Simulation summary

compound  symmetry  case  functional  average volume per atom [Å³ per atom]
Co1 Ge1 Sn1  #216  -  r2SCAN  17
AcFeO3  Pm-3m  -  r2SCAN  13
Co5 Rh6 Si1  #123  spin-unpolarized  r2SCAN  12
AcTe2  P21/c  -  r2SCAN+rVV10  35
Au7SnRuSb7F48  P1  -  r2SCAN+rVV10  14
S23 Zn24  #6  spin-unpolarized  r2SCAN  20
Li2ZnGeO4 (lithium zinc germanate)  #7  -  r2SCAN  11
Ba1 O5 Sc3  #63  -  r2SCAN  13